Q: What does DFT-HSE06 give for SrTiF₆ [Fm3̄m]?
A: The density is 2.621 g/cm³, the mean distance to the nearest neighbour is 1.938 Å, the lattice constant a is 8.583 Å and the mean distance from the Ti site to its 6 nearest neighbours is 1.869 Å.